{"formula": "Pb8S2Te5Se", "sg": "P2/m", "xc": "hybrid DFT (HSE06)", "mass per unit volume [g cm⁻³]": 7.976, "avg. NN distance rNN [Å]": 3.119, "unit-cell parameter a [Å]": 7.752, "b [Å]": 4.478, "c-axis length [Å]": 14.85, "angle between the a and c axes of the conventional cell [°]": 99.99}
{"formula": "KTl2AgH4 (potassium thallium silver hydride)", "sg": "Imm2", "xc": "hybrid DFT (HSE06)", "mass per unit volume [g cm⁻³]": 5.883, "avg. NN distance rNN [Å]": 2.055, "unit-cell parameter a [Å]": 5.879, "b [Å]": 7.973, "c-axis length [Å]": 6.742, "mean nearest-neighbour (NN) distance of thallium for a coordination number of 3 [Å]": 2.285}
{"formula": "Ca3Nb2O8", "sg": "C2/m", "xc": "DFT (r2SCAN)", "mass per unit volume [g cm⁻³]": 3.791, "avg. NN distance rNN [Å]": 1.947, "unit-cell parameter a [Å]": 10.42, "b [Å]": 5.919, "c-axis length [Å]": 6.708, "angle between the a and c axes of the conventional cell [°]": 113.2, "expt.": "Ca3Nb2O8 (phase not stated): density 4.23 g/cm³"}
{"formula": "Al1 La1 O6 Sc1 Y1", "sg": "R3", "xc": "DFT (PBEsol)", "mass per unit volume [g cm⁻³]": 5.357, "avg. NN distance rNN [Å]": 2.020, "unit-cell parameter a [Å]": 5.596, "c-axis length [Å]": 13.57, "mean nearest-neighbour (NN) distance of scandium for a coordination number of 6 [Å]": 2.160, "mean nearest-neighbour (NN) distance of yttrium for a coordination number of 6 [Å]": 2.224}
{"formula": "As1 O8 Sc2 V1", "sg": "I-4m2", "xc": "hybrid DFT (HSE06)", "mass per unit volume [g cm⁻³]": 4.078, "avg. NN distance rNN [Å]": 1.766, "unit-cell parameter a [Å]": 6.765, "c-axis length [Å]": 6.119, "mean nearest-neighbour (NN) distance of vanadium for a coordination number of 4 [Å]": 1.693, "mean nearest-neighbour (NN) distance of arsenic for a coordination number of 4 [Å]": 1.686}
{"formula": "Ag1 Al2 Co2 Cu1 Ni2", "sg": "Cmmm", "xc": "DFT (PBEsol)", "mass per unit volume [g cm⁻³]": 8.066, "avg. NN distance rNN [Å]": 2.465, "mean nearest-neighbour (NN) distance of copper for a coordination number of 12 [Å]": 2.546, "mean nearest-neighbour (NN) distance of silver for a coordination number of 12 [Å]": 2.595}
{"formula": "La-Ce-In compound La2CeIn2", "sg": "Immm", "xc": "DFT (PBEsol)", "mass per unit volume [g cm⁻³]": 7.213, "avg. NN distance rNN [Å]": 3.107, "unit-cell parameter a [Å]": 5.122, "b [Å]": 7.334, "c-axis length [Å]": 7.937, "mean nearest-neighbour (NN) distance of lanthanum for a coordination number of 9 [Å]": 3.338}
{"formula": "La3LuAl4O12 (lanthanum lutetium aluminum oxide)", "sg": "Im-3m", "xc": "hybrid DFT (HSE06)", "mass per unit volume [g cm⁻³]": 7.038, "avg. NN distance rNN [Å]": 2.027, "unit-cell parameter a [Å]": 7.493, "mean nearest-neighbour (NN) distance of lanthanum for a coordination number of 12 [Å]": 2.659, "mean nearest-neighbour (NN) distance of lutetium for a coordination number of 12 [Å]": 2.621}
{"formula": "As1 Cd4 Cs2 Rb2 Sb3", "sg": "I4mm", "xc": "DFT (r2SCAN)", "mass per unit volume [g cm⁻³]": 5.272, "avg. NN distance rNN [Å]": 3.167, "unit-cell parameter a [Å]": 6.896, "c-axis length [Å]": 17.58, "mean nearest-neighbour (NN) distance of antimony for a coordination number of 4 [Å]": 2.978, "mean nearest-neighbour (NN) distance of arsenic for a coordination number of 4 [Å]": 2.848}
{"formula": "MnRuIr4", "sg": "P2/m", "xc": "DFT (PBEsol)", "mass per unit volume [g cm⁻³]": 18.98, "avg. NN distance rNN [Å]": 2.615, "unit-cell parameter a [Å]": 4.623, "b [Å]": 2.678, "c-axis length [Å]": 6.538, "angle between the a and c axes of the conventional cell [°]": 90.26}
{"formula": "Ta7NbN6", "sg": "C2/m", "xc": "DFT (PBEsol)", "mass per unit volume [g cm⁻³]": 14.77, "avg. NN distance rNN [Å]": 2.152, "angle between the a and c axes of the conventional cell [°]": 90.11, "mean nearest-neighbour (NN) distance of niobium for a coordination number of 4 [Å]": 2.169, "mean nearest-neighbour (NN) distance of tantalum for a coordination number of 4 [Å]": 2.169}
{"formula": "As6 Cd1 Sb2 Sn4 Zn3", "sg": "P1", "xc": "DFT (r2SCAN)", "mass per unit volume [g cm⁻³]": 5.559, "avg. NN distance rNN [Å]": 2.544, "unit-cell parameter a [Å]": 7.389, "b [Å]": 7.398, "c-axis length [Å]": 8.550, "mean nearest-neighbour (NN) distance of cadmium for a coordination number of 4 [Å]": 2.664}
{"formula": "As3 P1 Rh4 Ti4", "sg": "P-43m", "xc": "hybrid DFT (HSE06)", "mass per unit volume [g cm⁻³]": 7.342, "avg. NN distance rNN [Å]": 2.496, "unit-cell parameter a [Å]": 5.791, "mean nearest-neighbour (NN) distance of arsenic for a coordination number of 4 [Å]": 2.520, "mean nearest-neighbour (NN) distance of phosphorus for a coordination number of 4 [Å]": 2.472}
{"formula": "Ba2CuNi3P8 (barium copper nickel phosphide)", "sg": "P-4m2", "xc": "DFT (r2SCAN)", "mass per unit volume [g cm⁻³]": 5.080, "avg. NN distance rNN [Å]": 2.364, "unit-cell parameter a [Å]": 6.547, "c-axis length [Å]": 5.812, "mean nearest-neighbour (NN) distance of nickel for a coordination number of 4 [Å]": 2.212, "mean nearest-neighbour (NN) distance of copper for a coordination number of 4 [Å]": 2.294}
{"formula": "Y-Al-Ir compound Y2AlIr3", "sg": "R-3m", "xc": "DFT (r2SCAN)", "mass per unit volume [g cm⁻³]": 12.11, "avg. NN distance rNN [Å]": 2.686, "unit-cell parameter a [Å]": 5.577, "c-axis length [Å]": 11.94, "mean nearest-neighbour (NN) distance of iridium for a coordination number of 12 [Å]": 2.904}
{"formula": "Bi1 Ge2 O7 Sb1", "sg": "C2", "xc": "hybrid DFT (HSE06)", "mass per unit volume [g cm⁻³]": 6.133, "avg. NN distance rNN [Å]": 1.828, "unit-cell parameter a [Å]": 7.227, "b [Å]": 9.185, "c-axis length [Å]": 4.861, "angle between the a and c axes of the conventional cell [°]": 99.34}